Crystal; Symmetry; Case; Theory; Remark; Result
BaCa2Br6; P-31m; +2.4% uniaxial strain along [0001], other dimensions held; HSE06; -; "mean nearest-neighbour distance 2.958 Å; shortest center-to-vertex distance in the Br coordination polyhedron 2.917 Å; maximum distance from Br to its first-shell neighbors 3.282 Å"
Cs4TlI4Cl; I4; -; PBEsol; -; lowest zone-centre optic mode frequency (negative when imaginary) 22.73 cm-1
NbTaGe; Fmmm; +2% [001] uniaxial strain, lateral dimensions fixed; PBEsol; -; lowest zone-centre optic mode frequency (negative when imaginary) 85.21 cm-1
Hg3SSeTe; P3m1; -; PBEsol; without LO-TO splitting; highest-frequency Γ mode without LO–TO splitting 244 cm-1
SnZrS4; P-3m1; (1,1) superlattice; DD-RSH-CAM; -; computed band gap 1.85 eV
AlB2N3; Cmc2_1; (001) biaxial strain, ε = +2%; r²SCAN; -; "maximum distance from B to its first-shell neighbors 1.669 Å; out-of-plane strain ε_⊥ for the (001) orientation -1.111 %"
Pt3SeS3Te2; P3m1; (0001) biaxial strain, ε = -1.2%; r2SCAN+D3(BJ); -; out-of-plane strain ε_⊥ for the (0001) orientation 2.852 %
PdTlRbF3Br; Pm; -; AM05; -; E_mix (ref. Rb2PdF3Br and Tl2PdF3Br, both Amm2) -1.188 meV per atom